DFT results

the study of doping limits (r2SCAN+rVV10, against HSE06's band edges) predicts that NaYS4 [P4/nbm] has a p-type doping limit above the valence-band top of -0.77 eV, a n-type doping limit below the conduction-band bottom of 1.18 eV and a lower doping limit of -0.77 eV.
the study of doping limits (r2SCAN, against HSE06's band edges) predicts that Al2Ge2O7 [#162] has a p-type doping limit above the valence-band top of 2.13 eV and a n-type doping limit below the conduction-band bottom of 1.53 eV.
the study of doping limits (r2SCAN+rVV10, against HSE06's band edges) gives MgP2Sn [#122] a p-type doping limit above the valence-band top of 0.65 eV and a n-type doping limit below the conduction-band bottom of 0.24 eV.
the study of doping limits (r2SCAN+rVV10, against HSE06's band edges) predicts that ordered MgTe0.25Se0.75 [#166] has a p-type doping limit above the valence-band top of -0.46 eV and a n-type doping limit below the conduction-band bottom of -0.45 eV.
the study of doping limits (r2SCAN+rVV10, against HSE06's band edges) predicts that chalcopyrite CuGaTe2 [I-42d] has a p-type doping limit above the valence-band top of -0.41 eV, a n-type doping limit below the conduction-band bottom of 0.76 eV and a higher doping limit of 0.76 eV.
the study of doping limits (r2SCAN, against HSE06's band edges) predicts that Al2GeTe [#115] has a p-type doping limit above the valence-band top of 0.27 eV and a n-type doping limit below the conduction-band bottom of -0.33 eV.
the study of doping limits (r2SCAN, against HSE06's band edges) gives Lu4O12Ti3 [#2] a p-type doping limit above the valence-band top of 1.75 eV and a n-type doping limit below the conduction-band bottom of 0.33 eV.
the study of doping limits (r2SCAN, against HSE06's band edges) predicts that O5Sc2Ti [#63] has a p-type doping limit above the valence-band top of 2.40 eV and a n-type doping limit below the conduction-band bottom of 0.62 eV.
the study of doping limits (r2SCAN, against HSE06's band edges) gives AgGeP3Si [#9] a p-type doping limit above the valence-band top of -0.26 eV, a n-type doping limit below the conduction-band bottom of -0.43 eV and a higher doping limit of -0.26 eV.
the study of doping limits (r2SCAN+rVV10, against HSE06's band edges) gives CuInSTe [#9] a p-type doping limit above the valence-band top of -0.20 eV and a n-type doping limit below the conduction-band bottom of 0.09 eV.
the study of doping limits (r2SCAN+rVV10, against HSE06's band edges) predicts that NaSe2Y [#166] has a p-type doping limit above the valence-band top of 0.24 eV and a n-type doping limit below the conduction-band bottom of -0.565 eV.
the study of doping limits (r2SCAN+rVV10, against HSE06's band edges) predicts that AgCdGaTe3 [#122] has a p-type doping limit above the valence-band top of 0.20 eV, a n-type doping limit below the conduction-band bottom of 0.36 eV and a lower doping limit of 0.20 eV.